DFT results

formula; space group; theory; density of states within about 0.2 eV of the Fermi energy [states/eV per atom]
barium disilicide (BaSi₂); I4₁/amd; LAK; 0.312